Simulation summary

- Mg2ZnCd3Se3Te3 (Cm): HSE06 hybrid DFT formation energy -0.8 eV/atom
- SrMgZn (P4/nmm): r2SCAN+SOC formation energy -0.2 eV/atom
- AgMnInTe3 (P1): DFT-LDA (remark: doubtful: it includes the strain energy of another functional's geometry) formation energy 0.0 eV/atom
- HfRuN (P4/nmm): PET-MAD-S 1.6 (machine-learned potential) formation energy -1.2 eV/atom
- Na3Ag2AuC6 (C2/m): r2SCAN+SOC formation energy 0.3 eV/atom
- Ca4AlAs (P4/mmm): PET-OMat-S (machine-learned potential) formation energy -0.5 eV/atom
- Ba2Al4Si3As (P-4m2): PBEsol+D3 formation energy -0.4 eV/atom
- NaGeNO (Pmmn): HSE06 hybrid DFT formation energy -0.8 eV/atom
- MgCuGa (P-62m): PET-OMat-S (machine-learned potential) formation energy -0.2 eV/atom
- SrCo2In2 (I4/mmm): r2SCAN meta-GGA formation energy 0.1 eV/atom
- MgZn2Cl6 (C2/m): r2SCAN+D3(BJ) formation energy -1.7 eV/atom
- In3P2As (C222): PBEsol+D3 (remark: doubtful: it includes the strain energy of another functional's geometry) formation energy -0.2 eV/atom
- Ba2FeSbO6 (Fm-3m): HSE06 hybrid DFT (remark: not the ground state) formation energy -2.2 eV/atom
- NaSrSeCl (R3m): GGA-PBEsol formation energy -1.9 eV/atom
- Ga2Al2As2PSb (P2): vdW-DF3-opt2 formation energy -0.4 eV/atom
- CaAuAl4Ge2 (R-3m): r2SCAN+rVV10+SOC formation energy -0.5 eV/atom